Computed values

Formula & Space group & System & Functional & Unpaired electrons (charge +4) & Unpaired electrons (charge +2) & Unpaired electrons (charge +1) & Unpaired electrons (charge 0) & Unpaired electrons (charge -3) & Unpaired electrons (charge -4) \\
\hline
orthorhombic YF3 & Pnma & Br on F's site, on the 4c site with 3 Y + 8 F neighbours at a mean 2.63 Å & r²SCAN & 0.0 & 0.0 & 1 & 0.0 & 1 & 0.0 \\